We ran DFT-r2SCAN on K2C2O4 (Pbam) and found that its crystallographic density D_x is 2.43 g/cm³ and its E_coh per atom is 5.22 eV per atom.
We ran DFT-r2SCAN on cubic U2Rh6B (Fm-3m) and found that its crystallographic density D_x is 13.36 g/cm³, its decomposition energy (negative if stable) is -51 meV atom⁻¹, its E_coh per atom is 6.27 eV per atom and its total density of states (TDOS) at E_F is 1.26 per eV per atom.
When Cs2Cd3Te4 (phase not stated) is measured, the density is 5.54 g/cm³. We ran DFT-PBE on orthorhombic Cs2Cd3Te4 (Ibam) and found that its crystallographic density D_x is 5.05 g/cm³, its decomposition energy (negative if stable) is -16 meV atom⁻¹ and its E_coh per atom is 2.22 eV per atom.
Experimentally, LiCN (Pnma) has a density of 1.0755 g/cm³ (orthorhombic). We ran DFT-PBE on orthorhombic LiCN (Pnma) and found that its crystallographic density D_x is 1.00 g/cm³, its decomposition energy (negative if stable) is 302 meV atom⁻¹ and its E_coh per atom is 5.18 eV per atom.
When orthorhombic SrFe2OSe2 (Pmmn) is calculated with DFT-r2SCAN, the crystallographic density D_x is 4.98 g/cm³, the decomposition energy (negative if stable) is 29 meV atom⁻¹ and the E_coh per atom is 4.55 eV per atom.
We ran r²SCAN+rVV10 on orthorhombic RbScVF6 (Imma) and found that its crystallographic density D_x is 3.33 g/cm³, its decomposition energy (negative if stable) is 52 meV atom⁻¹ and its E_coh per atom is 5.31 eV per atom.
When orthorhombic Nb2WPd (Cmmm) is calculated with DFT-r2SCAN, the crystallographic density D_x is 11.99 g/cm³, the decomposition energy (negative if stable) is 26 meV atom⁻¹, the E_coh per atom is 6.41 eV per atom and the total density of states (TDOS) at E_F is 0.54 per eV per atom.
We ran DFT-r2SCAN on hexagonal LiBeBO3 (P-6) and found that its crystallographic density D_x is 2.60 g/cm³, its decomposition energy (negative if stable) is 50 meV atom⁻¹ and its E_coh per atom is 6.00 eV per atom.
We ran r²SCAN+U on triclinic CuMnCrO6 (P-1) and found that its crystallographic density D_x is 4.20 g/cm³.
When hexagonal BaZrSe3 (P63/mmc) is calculated with DFT-r2SCAN, the crystallographic density D_x is 5.33 g/cm³, the E_coh per atom is 4.94 eV per atom and the total density of states (TDOS) at E_F is 0.03 per eV per atom.
When orthorhombic Ba2InO2N (Cmc21) is calculated with r²SCAN+rVV10, the crystallographic density D_x is 5.60 g/cm³, the decomposition energy (negative if stable) is 164 meV atom⁻¹ and the E_coh per atom is 4.71 eV per atom.
In the lab, Fe2O3 (hematite, R-3c) shows a density of 5.1 g/cm³ (natural mineral). When Fe2O3 (C2) is calculated with r²SCAN+U, the crystallographic density D_x is 4.86 g/cm³ and the decomposition energy (negative if stable) is 46 meV atom⁻¹.
We ran DFT-PBEsol on tetragonal TcNi6Ga (P4/mmm) and found that its crystallographic density D_x is 9.71 g/cm³ and its total density of states (TDOS) at E_F is 1.10 per eV per atom.
When monoclinic Sr3CoPdO5 (C2/c) is calculated with r²SCAN+U, the crystallographic density D_x is 5.85 g/cm³ and the decomposition energy (negative if stable) is -2 meV atom⁻¹.
When tetragonal CaCu2Sn2 (P4/nmm) is calculated with DFT-r2SCAN, the crystallographic density D_x is 6.40 g/cm³, the decomposition energy (negative if stable) is 31 meV atom⁻¹, the E_coh per atom is 3.59 eV per atom and the total density of states (TDOS) at E_F is 0.35 per eV per atom.
We ran r²SCAN+U on tetragonal K2NaCrF6 (P4/mmm) and found that its crystallographic density D_x is 3.15 g/cm³ and its decomposition energy (negative if stable) is 78 meV atom⁻¹.
We ran DFT-r2SCAN on triclinic Fe3O2(SO4)2 (P-1) and found that its crystallographic density D_x is 3.79 g/cm³, its decomposition energy (negative if stable) is 50 meV atom⁻¹, its E_coh per atom is 4.71 eV per atom and its total density of states (TDOS) at E_F is 0.07 per eV per atom.
We ran DFT-r2SCAN on orthorhombic Li5Ti3O8 (F222) and found that its crystallographic density D_x is 3.59 g/cm³, its decomposition energy (negative if stable) is 3 meV atom⁻¹ and its E_coh per atom is 5.66 eV per atom.
We ran r²SCAN+rVV10 on orthorhombic LaPtTe (Pnma) and found that its crystallographic density D_x is 9.79 g/cm³, its E_coh per atom is 5.50 eV per atom and its total density of states (TDOS) at E_F is 0.785 per eV per atom.
We ran DFT-PBE on CaAl2Si2-type BaMg2As2 and found that its crystallographic density D_x is 4.07 g/cm³, its decomposition energy (negative if stable) is -119 meV atom⁻¹ and its E_coh per atom is 3.13 eV per atom.
When elpasolite K2LiGaF6 (Fm-3m) is calculated with DFT-PBE, the crystallographic density D_x is 3.35 g/cm³, the decomposition energy (negative if stable) is -23 meV atom⁻¹ and the E_coh per atom is 4.13 eV per atom.
We ran DFT-PBE on orthorhombic LiSrBi (Pnma) and found that its crystallographic density D_x is 5.72 g/cm³ and its E_coh per atom is 2.76 eV per atom.
When orthorhombic Ba4Ni3O9 (Imm2) is calculated with r²SCAN+U, the crystallographic density D_x is 6.34 g/cm³ and the decomposition energy (negative if stable) is 28 meV atom⁻¹.
When orthorhombic NaLa(CO3)2 (Pmc21) is calculated with DFT-r2SCAN, the crystallographic density D_x is 3.91 g/cm³ and the E_coh per atom is 6.04 eV per atom.
When tetragonal Ra3NiO5 (I4/mcm) is calculated with r²SCAN+U, the crystallographic density D_x is 8.19 g/cm³, the decomposition energy (negative if stable) is 54 meV atom⁻¹ and the total density of states (TDOS) at E_F is 0.30 per eV per atom.
We ran r²SCAN+rVV10 on tetragonal SrGa4 (I4/mmm) and found that its crystallographic density D_x is 5.90 g/cm³, its decomposition energy (negative if stable) is -56 meV atom⁻¹, its E_coh per atom is 3.31 eV per atom and its total density of states (TDOS) at E_F is 0.16 per eV per atom.
We ran r²SCAN+U on orthorhombic ScUO3 (Pnma) and found that its crystallographic density D_x is 8.37 g/cm³.
When EuBrF (R-3m) is calculated with DFT-r2SCAN, the crystallographic density D_x is 5.30 g/cm³, the decomposition energy (negative if stable) is 123 meV atom⁻¹ and the E_coh per atom is 4.62 eV per atom.
In experiments on CoF3 (phase not stated), the density is 3.88 g/cm³ (hexagonal crystals). We ran r²SCAN+U on orthorhombic CoF3 (Pbam) and found that its crystallographic density D_x is 3.62 g/cm³ and its decomposition energy (negative if stable) is 14 meV atom⁻¹.
We ran r²SCAN+U on hexagonal TlVBr3 (P63/mmc) and found that its crystallographic density D_x is 5.57 g/cm³ and its decomposition energy (negative if stable) is 12 meV atom⁻¹.
When monoclinic AgZrCl7 (C2/m) is calculated with r²SCAN+rVV10, the crystallographic density D_x is 3.18 g/cm³, the decomposition energy (negative if stable) is 63 meV atom⁻¹ and the E_coh per atom is 3.39 eV per atom.
We ran r²SCAN+U on tetragonal Na2Li2Cr3F12 (P42/n) and found that its crystallographic density D_x is 3.45 g/cm³ and its decomposition energy (negative if stable) is 44 meV atom⁻¹.